r²SCAN predicts that TaPt (#123) has a states at the Fermi level per eV per atom of its element (Ta 5d) of 0.64 and a states at the Fermi level per eV per atom of its element (Pt 5d) of 0.29.
r²SCAN gives TaMnIr2 (#123) a log moment slope with log volume of 1.34 and a hydrostatic bulk modulus of 236 GPa.